Simulation summary

Crystal; System; Method; Remark; Result
HNiPr2 adsorbed on silanol-terminated α-cristobalite SiO2(101), 4.9 single (non-geminal) silanols per nm²; coverage 0.61 × 10¹⁴ cm⁻², molecular state; r2SCAN+rVV10; this method missed its lab check; adsorption energy E_ads (negative = exothermic) -1.02 eV
CH3 adsorbed on the Ru(0001) surface with 1.3 preadsorbed EtCp ligands per nm²; slab area 1.59 × 10⁻¹⁴ cm² per cell; r2SCAN+rVV10//rev-vdW-DF2; the same calculation in rev-vdW-DF2 missed its lab check on clean surfaces; E_ads (negative if bound) -2.28 eV
adsorbed HCl on Si(111):F with every surface Si site bearing one F; coverage 0.87 × 10¹⁴ cm⁻², molecular state; RPA@PBEsol//r2SCAN+rVV10; "not checked against measurements; an idealized termination"; adsorption energy E_ads (negative = exothermic) -0.07 eV
SrCp2 adsorbed on hydroxylated α-Al2O3(0001), with 15.3 bridging OH per nm²; coverage 0.73 × 10¹⁴ cm⁻², molecular state; RPBE-D3//r2SCAN+rVV10; not checked against measurements; adsorption energy E_ads (negative = exothermic) -1.72 eV
dicobalt hexacarbonyl tert-butylacetylene adsorbed on β-Si3N4(0001) with 6.0 F and 6.0 NH per nm²; coverage 0.67 × 10¹⁴ cm⁻², molecular state; r2SCAN+rVV10; not checked against measurements; adsorption energy E_ads (negative = exothermic) -0.91 eV
H2S on m-HfO2(-111) bearing 2.3 singly coordinated OH, 2.3 bridging OH and 2.3 molecular H2O per nm²; coverage 0.76 × 10¹⁴ cm⁻², molecular state; RPA+rSE@PBEsol//r2SCAN+rVV10; "not checked against measurements; at best metastable, as a reacted form is lower in r2SCAN+rVV10"; adsorption energy E_ads (negative = exothermic) -0.67 eV
1,2,4-triazole adsorbed on bare Mo(110); coverage 0.89 × 10¹⁴ cm⁻², molecular state; vdW-DF2; the same calculation in r2SCAN+rVV10 missed its lab check; adsorption energy E_ads (negative = exothermic) -1.07 eV